Computed values

a-InGaZnO4 at a low density of 4.75 g/cm³, Ga atom (bonded to 4 O at 1.83 to 1.90 Å) (the lower in coupling of 2 such), defect-free, quenched sample 3; r2SCAN with semicore states (remark: such values missed their lab check; a learned potential made the glass); nuclear quadrupole coupling constant C_Q of ⁷¹Ga: -19.5 MHz